First-principles data

compound	space group	theory	mean Bader charge on barium atoms [e]	mean Bader charge on cobalt atoms [e]	mean Bader charge on gallium atoms [e]
BaCoGa6	P4/mmm	r2SCAN	1.14	-0.32	-0.14